DFT results

With r²SCAN with spin–orbit coupling, we obtain for breathing pyrochlore CuInCr4S8 a magnetic anisotropy constant K of -0.021 MJ/m³ and a magnetocrystalline anisotropy energy of -0.0082 meV per magnetic atom.
With r²SCAN with spin–orbit coupling, we obtain for Sc2VCo3 (P63/mmc, #194) a magnetic anisotropy constant K of 0.0068 MJ/m³ and a magnetocrystalline anisotropy energy of 0.0012 meV per magnetic atom.
Calculations on LaYCo4P4 (P4/mmm, #123) with r²SCAN with spin–orbit coupling yield a magnetic anisotropy constant K of -0.13 MJ/m³ and a magnetocrystalline anisotropy energy of -0.029 meV per magnetic atom.
Calculations on Fe2Pt6Au (C2/m, #12) with r²SCAN with spin–orbit coupling yield a magnetic anisotropy constant K of 3.39 MJ/m³, a magnetocrystalline anisotropy energy of 1.4 meV per magnetic atom, a magnetocrystalline anisotropy field μ₀H_A of 12 T, a hardness parameter κ of 2.79 and an upper bound on (BH)_max of 109 kJ/m³.
With r²SCAN with spin–orbit coupling, we obtain for Mg2CrRh9 (P4/mmm, #123) a magnetic anisotropy constant K of 0.080 MJ/m³ and a magnetocrystalline anisotropy energy of 0.083 meV per magnetic atom.
Calculations on MnPt12Cu3 (P4/mmm, #123) with r²SCAN with spin–orbit coupling yield a magnetic anisotropy constant K of -1.50 MJ/m³ and a magnetocrystalline anisotropy energy of -2.2 meV per magnetic atom.
With r²SCAN with spin–orbit coupling, we obtain for ZrCoPdAl (F-43m, #216) a magnetic anisotropy constant K of -0.21 MJ/m³ and a magnetocrystalline anisotropy energy of -0.081 meV per magnetic atom.
Calculations on Mn2PdAu (Pmmm) with r²SCAN with spin–orbit coupling yield a magnetic anisotropy constant K of 0.76 MJ/m³ and a magnetocrystalline anisotropy energy of 0.15 meV per magnetic atom.
Calculations on CaTcCl6 (C2/m, #12) with r²SCAN with spin–orbit coupling yield a magnetic anisotropy constant K of 0.0098 MJ/m³ and a magnetocrystalline anisotropy energy of 0.014 meV per magnetic atom.
Calculations on MgMn4Pd15 (P4/mmm, #123) with r²SCAN with spin–orbit coupling yield a magnetic anisotropy constant K of -0.25 MJ/m³ and a magnetocrystalline anisotropy energy of -0.12 meV per magnetic atom.
With r²SCAN with spin–orbit coupling, we obtain for CoCu (P3m1, #156) a magnetic anisotropy constant K of -0.0020 MJ/m³ and a magnetocrystalline anisotropy energy of -0.0003 meV per magnetic atom.
Calculations on Ti6MnGa2 (P-62m, #189) with r²SCAN with spin–orbit coupling yield a magnetic anisotropy constant K of -0.047 MJ/m³ and a magnetocrystalline anisotropy energy of -0.042 meV per magnetic atom.